Calculated properties

Within r²SCAN+rVV10 on rescaled r²SCAN geometries, the bound H–vacancy pair, with the vacancy on the N site, in TiTaN2 (space group I41/amd) (H with 3 Ti and 3 Ta neighbors) (remark: not checked against measurements; the real crystal is probably full of vacancies, unlike this ideal one) is found to have an interstitial H–vacancy binding energy without zero-point correction (positive = attractive) of 2.36 eV and an energy released when the vacancy captures an interstitial H atom (positive if exothermic, with r²SCAN zero-point correction) of 2.46 eV.

A Na–Cu defect pair (Na_{Zn}–Cu_{Zn}) in wurtzite ZnO (space group P63mc) (charge 0, spin 1, about Cs symmetry, nucleus: Cu with 4 O at 1.84 to 1.93 Å, part of the defect and with the most spin) was studied in DD-PBE0 on HSE06 geometries, where its net spin within the atom's Voronoi cell equals 0.989 electrons.

The reaction Ge-O-H* + InMe3 → Ge-O-InMe2* + CH4 (next cycle's ligand exchange; following O-H* + GeCl4 → O-GeCl3* + HCl and then O-GeCl3* + H2O → O-GeCl2(OH)* + HCl and then O-GeCl2(OH)* + H2O → O-GeCl(OH)2* + HCl and then O-GeCl(OH)2* + H2O → O-Ge(OH)3* + HCl; the grafted Ge is bonded to one O of the surface) on (101) surface of α-cristobalite SiO2 with 4.9 Q³ silanols per nm² (cell area 1.63 nm²) was studied in r²SCAN+rVV10, where its highest occupied level of the slab relative to the vacuum level before the reaction equals -8.07 eV, its energy of the slab's lowest unoccupied state relative to the vacuum level before reaction equals -1.61 eV and its change in outward dipole moment per cell from the initial surface to the transition state equals 0.04 e Å.

Within r²SCAN, an In atom (bonded to 6 O; to 5 O without the defect; 3.91 Å from the defect) at an O vacancy holding one H (charge -1; as H on metal; the missing O was bonded to 2 In and 1 Ga; nearest metals Ga at 1.6 Å, In at 1.6 Å, In at 2.8 Å, Ga at 3.2 Å and Zn at 3.5 Å) in amorphous phase of In-Ga-Zn-O with 2:1:2 cation stoichiometry (remark: not checked against measurements; a learned potential made the glass; it may ionize in a larger cell; metals trap two of the electrons, and in HSE06 such forms are almost never as stable as charge +1; without the cell's charged background, about 0.2 eV higher per unit of positive charge; with the core hole its sign may differ) is found to have an initial-state In 1s core-level binding energy shift relative to the In average in the defect-free film of 0.08 eV and an initial-state chemical shift of the In 1s XPS binding energy from the same atom's defect-free value of 0.23 eV.

A Zr–La defect pair (Zr_{Al}–La_{Al}) in corundum (Al2O3) (charge 0, spin 1/2, about C3 symmetry, nucleus: Zr with 6 O at 2.08 to 2.13 Å, part of the defect and with the most spin) was studied in PBEsol on HSE06 geometries, where its net spin within the atom's Voronoi cell equals 0.551 electrons.

gaseous Sr(OH)2 (name: dihydroxostrontium) was studied in binary-encounter-Bethe (BEB) theory on G0W0 levels//ωB97X-D3(BJ) (remark: this method missed its lab check), where its maximum total ionisation cross section by electron impact equals 8.62 Å².

Within r²SCAN, substitutional Zr on the Ta site (Zr_{Ta}) in Ta5N6 (space group P63/mcm) (most stable of the symmetry-inequivalent sites) (remark: not checked against measurements; the ideal crystal is unstable in this method) is found to have a solution energy of Zr relative to bulk Zr and bulk Ta of -1.78 eV.

One He atom in glassy GeSe (single-cell bottleneck, center-to-nearest-atom distance 2.5 Å in the pristine glass, closest approach 2.78 Å between He and Se) was studied in transition-state theory on r²SCAN+rVV10 (remark: not checked against measurements; a learned potential made the glass; uncertain by an order of magnitude or more; a real film may be far more permeable), where its log10 permeability coefficient (mol m⁻¹ s⁻¹ Pa⁻¹) for that cell at 25 °C, dilute gas equals -18.5, its log10 permeability coefficient (mol m⁻¹ s⁻¹ Pa⁻¹) for that cell at 200 °C, dilute gas equals -16.5 and its log10 permeability coefficient (mol m⁻¹ s⁻¹ Pa⁻¹) for that cell at 400 °C, dilute gas equals -15.4.

Randomly located oxygen interstitial defects (O_i) in CoAl (space group Pm-3m) (defect-to-lattice-site ratio 11.8:100, initial spin moments aligned parallel) was studied in PBEsol (remark: the interstitials may not be on their most stable site; not fully relaxed), where its DOS at EF equals 0.46 states/(eV atom).

A Zn atom (bonded to 4 O; 3.68 Å from the defect) at an O vacancy holding one H (charge +1; as H on metal; the missing O was bonded to 1 In and 2 Zn; nearest metals Zn at 1.7 Å, Zn at 1.9 Å, In at 2.2 Å, Zn at 3.3 Å and Zn at 3.5 Å) in a-InZnO (In:Zn = 1:1) was studied in HSE06 on r²SCAN geometries (remark: such values missed their lab check; a learned potential made the glass), where its nuclear quadrupole coupling constant C_Q of ⁶⁷Zn equals 25.5 MHz.

Within ωB97M-V/C-PCM//B3LYP-D4, the aqueous cleavage of the Si-H bond of SiH2(CH3)-H (a cluster model of hydrogen-rich SiC or SiCO) by HF2⁻ (3 further explicit waters, etchant at 1 mol/L, associative path) (remark: this method missed its lab check) is found to have a relative Gibbs energy of the pre-reactive complex (25 °C, separated reactants as zero) of 33.1 kJ mol⁻¹, a free energy of the Si–F bond-forming transition state TS1 relative to the isolated reactants at 25 °C of 79.2 kJ mol⁻¹, a Gibbs energy of the addition intermediate at 25 °C measured from the isolated reactants of 73.0 kJ mol⁻¹ and a free energy of the product complex with respect to the isolated reactants at 25 °C of -54.1 kJ mol⁻¹.

a shorted capacitor of polar (Pca21) Hf0.5Zr0.5O2 (001) between Ti-ended TiN(111) electrodes (8 cation planes thick, ordered alloy, rock-salt TiN strained to fit the film, abrupt single-domain model, polarization counted from cubic fluorite, with Al in place of the metal of the electrode's first plane at its top interface) was studied in PBEsol on r²SCAN+rVV10 geometries (remark: not checked against measurements; electrons in the film probably pin an interface's barrier), where its ferroelectric modulation of the two-interface mean electron barrier (P↑ minus P↓) equals 0.05 eV.

Within r²SCAN, a Ga atom (bonded to 4 O; 3.21 Å from the defect) at an O vacancy holding one H (charge -1; as H on metal; the missing O was bonded to 3 Ga; nearest metals Ga at 1.5 Å, Ga at 1.5 Å, Ga at 1.8 Å, Ga at 3.3 Å and Ga at 3.5 Å) in a-GaZnO (Ga:Zn = 5:1) (remark: not checked against measurements; a learned potential made the glass; metals trap two of the electrons; without the cell's charged background, about 0.2 eV higher per unit of positive charge; with the core hole its sign may differ) is found to have an initial-state Ga 1s core-level binding energy shift relative to the Ga average in the defect-free film of -0.12 eV and an initial-state chemical shift of the Ga 1s XPS binding energy from the same atom's defect-free value of -0.19 eV.

Within rev-vdW-DF2, the N2H4* → 2 NH2* step on Mo(321) bearing an adlayer of 2.7 CH2CHCH2/nm² (supercell area of 1.11 nm²) is found to have a length of the breaking N-N bond at the TS of 1.66 angstrom, a rigid-slab imaginary frequency at the first-order saddle point, given as a positive number of 521 cm-1, a net charge on the adsorbate at the saddle point (Bader partitioning) of -0.14 e and a change in forward activation energy on including zero-point energy of -0.08 eV.

Substitutional Sr on the Al site (Sr_{Al}) in Ga7AlAs8 (space group F-43m) (chemically ordered alloy) was studied in HSE06 (remark: may be too deep; not checked against measurements), where its zero-phonon line energy E_ZPL for capture of an electron by the defect with charge 0 equals 1.06 eV, its E_rel (e⁻ capture at q = 0) equals 0.23 eV, its mean phonon energy ħω for electron capture at q = 0 equals 17 meV, its S (Huang–Rhys, lower bound) for e⁻ capture at q = 0 equals 13.4, its classical nonradiative multiphonon (NMP) barrier for electron capture in charge state 0 equals 0.73 eV and its emission peak energy for radiative electron capture in charge state 0 equals 0.82 eV.

Within r²SCAN, the polar Pca2₁ phase of ZrO2 with 3.12 cat.% Ge and 3.12 cat.% Sn (zero stress, one Zr30GeSnO64 special quasirandom structure (SQS)) is found to have a direction-averaged clamped-strain static permittivity of 26.5, an εa at fixed strain (static, long axis) of 21.0, a clamped static relative permittivity along b of 28.9 and a κ along the polar axis c (static, fixed strain) of 29.7.

CHF3 adsorbed on bare Cu(100) (coverage 0.99 per nm², intact) was studied in vdW-DF2 (remark: the same calculation in r2SCAN+rVV10 missed its lab check), where its adsorption energy (negative if bound) equals -0.17 eV.

Within r²SCAN, the InAs (100) surface (space group F-43m) (relaxed 1×1 slab with In and As terminations, thickness 18.3 Å, interlayer spacing at the cut 1.53 Å, outermost In of the In-terminated surface) (remark: the clean faces are a reconstruction, which may need heat to form; may depend on the slab's thickness) is found to have a vertical shift from the bulk lattice site (positive towards the vacuum) of -0.17 angstrom, a lateral displacement relative to the bulk-terminated position of 1.13 angstrom, a Bader effective charge Q of 0.46 e and a d_min(In-As) of 2.767 angstrom.

Within r²SCAN on HSE06 geometries, substitutional Pd on the Al site (Pd_{Al}) in wurtzite AlN (space group P63mc) (charge +2, spin 1/2, about Cs symmetry, nucleus: Al with 4 N at 1.86 to 1.94 Å, 3.14 Å from the atom with the most spin, mean of 4 alike) (remark: the isotropic part lacks core polarization) is found to have a ²⁷Al Fermi contact coupling A_iso of -6.24 MHz and a ²⁷Al dipolar hyperfine coupling b (A∥ = a_iso + 2b) of 0.32 MHz.

Within HSE06 ΔSCF on r²SCAN+rVV10 geometries, a Cl atom (bonded to 2 Zr of the surface) of reacted SiMeCl3 (split into CH3Cl2Si (on O and Zr) and Cl (on Zr)) on bare m-ZrO2(-111) surface (0.75 nm⁻² coverage) (remark: its lab check passed, but had no case like this; other products may be lower) is found to have a Cl 2p3/2 core ionization energy (relative to the vacuum level of the surface with no adsorbate, calibrated using one experimental peak) of 203.36 eV.

Within r²SCAN+rVV10//rev-vdW-DF2, the reaction Cu(C2H5)* → Cu* + C2H5* on Al/Cu-terminated θ-CuAl2(101) (remark: this method puts whole depositions too far uphill) is found to have a reaction energy with each species adsorbed separately of -0.23 eV.

wurtzite Zn0.67Mg0.33O with Sc on 4.17% of the cation sites and compensating vacancies on 2.08% of the cation sites (stress-free, one quasi-random Zn29Mg16Sc2O48 cell, uniform polarization reversal through the layered hexagonal structure) was studied in LDA, where its Psp (half the switching charge along c) equals 76.8 μC/cm².

Within PBEsol on HSE06 geometries, a Ge dangling bond (backed by three Ge) with added F (charge 0; 0.1 Å into the amorphous HfO2 from the interface; nearest its centre are F at 0.9 Å, Ge at 0.9 Å and Ge at 2.6 Å) in a stack of HfO2 layer on the (001) surface of germanium (remark: atoms' shifts narrowly missed their lab check; one small model of the interface; includes a wider rearrangement of the stack; atoms move off their sites) is found to have an initial-state O 1s BE shift due to the defect for the atom with the higher of 2 distinct values 3.2 Å from its center of 0.91 eV, an initial-state O 1s BE with the defect minus that without it, for one atom 3.3 Å from the defect center of 0.17 eV, an initial-state Ge 2p BE with the defect minus that without it, for one atom 3.6 Å from the defect center of 0.00 eV, an initial-state O 1s BE with the defect minus that without it, for one atom 3.6 Å from the defect center of -0.09 eV, an initial-state O 1s BE with the defect minus that without it, for one atom 3.7 Å from the defect center of 0.20 eV and an initial-state Hf 4f BE with the defect minus that without it, for one atom 3.8 Å from the defect center of 0.34 eV.

Within HSE06 ΔSCF, a Zr atom (bonded to 6 O at 1.94 to 2.64 Å; 2.1 Å from the defect's centre; 4.6 Å into the amorphous ZrO2 from the interface) at an O vacancy (charge +1; spin moment 1 μB; 5.7 Å into the amorphous ZrO2 from the interface) in a stack of amorphous ZrO2 on amorphous Al2O3 (remark: atoms' shifts narrowly missed their lab check; one small model of the interface; the mean of any spin-split line; includes a move of the unpaired electrons, which photoemission may not show) is found to have a Zr 3d chemical shift relative to the same atom in the absence of the defect of -0.42 eV.

An In atom (bonded to 6 O; 3.87 Å from the defect) at an O vacancy with one H 3.8 Å away (charge -1; as H on metal; the missing O was bonded to 3 In; the metals nearest to the vacant site are In at 1.8 Å, In at 1.9 Å, In at 2.2 Å, In at 3.5 Å and In at 3.5 Å) in amorphous In2O3 was studied in r²SCAN (remark: such values missed their lab check, which had only other elements; a learned potential made the glass; it may ionize in a larger cell; metals trap two of the electrons, and in HSE06 such forms are almost never as stable as charge +1), where its C_Q (e²qQ/h) of ¹¹⁵In equals 320 MHz and its ηQ equals 0.27.

Within r²SCAN+rVV10, the reaction Zn-O + H2S → Zn-SH + H-O of one molecule with one Zn-O bond in glassy InGaZnO4 (at one 2 Å bond picked for a low transition state, with the attacked Zn bonded to 4 O, and the leaving O to 1 Ga, 2 Zn and 1 In at angles of 111°, 120° and 122° to the bond, before the molecule comes) (remark: a learned potential made the glass) is found to have a Bader charge on Zn at the site of attack of 1.29 e and a q_Bader(leaving O) of -1.28 e.

Within r²SCAN, oxygen vacancy near the a-La2O3/a-SiO2 interface (at a depth of 1.6 Å in amorphous SiO2 from interface 1) (remark: one site in one model; a metastable level in HSE06; the defect moves or rebonds away from this site; a nearby site is lower; a lower state of another sort isn't counted; the same calculation in HSE06 missed its lab check) is found to have a (+2/+1) charge transition level above the VBM of amorphous La2O3 of 3.70 eV.

Within ωB97X-D3(BJ), gaseous AsMe2(OiPr) (name: isopropoxydimethylarsine) is found to have a zero-point vibrational energy of 4.718 eV.

the aqueous equilibrium [Cu(CN)(H2O)3] + CN⁻ ⇌ [Cu(CN)2(H2O)]⁻ + 2 H2O (ligand, in any protonation state: cyanide) was studied in LC-ωPBE-D3(BJ)/SMD//B3LYP-D4 with no outer waters (remark: the same calculation in ωB97M-V/SMD missed its lab check; the method's mean absolute error on like measurements is 10.4 log units), where its binding constant expressed as log10 K at 25 °C equals 17.6.

one Sc atom on free-standing monolayer h-BN with a Stone-Wales defect was studied in rev-vdW-DF2 on r²SCAN+rVV10 geometries (remark: not checked against measurements; the highest hop lies on one face, not in the crossing), where its energy barrier for passing through the monolayer from its lowest-energy site equals 3.32 eV.

Within LC-ωPBE-D3(BJ)/SMD//B3LYP-D4, the breaking of the Al-N bond in a cluster model of AlN, Al(NH2)2(NH3)-NHAl(NH2)2(NH3), on reaction with F⁻ in the aqueous phase (3 additional explicit water molecules, 1 M etchant, pathway in which the metal first binds the incoming group) (remark: this method missed its lab check; includes the metal's uptake of water; the metal may hold too few waters; forms with a further bridge, which can be much lower, were left out) is found to have a relative Gibbs energy of the pre-reactive complex (25 °C, separated reactants as zero) of -121.4 kJ mol⁻¹, a free energy of the Al–F bond-forming transition state TS1 relative to the isolated reactants at 25 °C of -58.4 kJ mol⁻¹, a ΔG of the first intermediate (bond unbroken, new non-aqua ligand on the metal) vs. separated reactants at 25 °C of -115.8 kJ mol⁻¹, a G(TS2) − G(separated reactants) for H transfer at 25 °C of -80.6 kJ mol⁻¹, a relative Gibbs energy ΔG of INT2 (bond uncleaved, incoming non-water group bound to the metal, 25 °C, separated reactants as zero) of -98.8 kJ mol⁻¹ and a relative Gibbs energy of TS3 (Al-N scission, 25 °C, separated reactants = 0) of -72.0 kJ mol⁻¹.

Within HSE06, a W–Al defect pair (W_{Hf}–Al_{Zr}) in HfZrO4 (space group Pc) (polar orthorhombic phase, Hf and Zr in alternate (001) planes, charge +2, spin 1/2, about C1 symmetry, nucleus: Hf with 7 O at 2.00 to 2.31 Å, 2.28 Å from the atom with the most spin) (remark: the isotropic part lacks core polarization) is found to have a smallest-magnitude principal value of the ¹⁷⁷Hf hyperfine tensor of -10.6 MHz, a ¹⁷⁷Hf HFC principal value Aii (second largest in magnitude) of -11.1 MHz and a ¹⁷⁷Hf principal hyperfine coupling constant (largest in magnitude) of -11.9 MHz.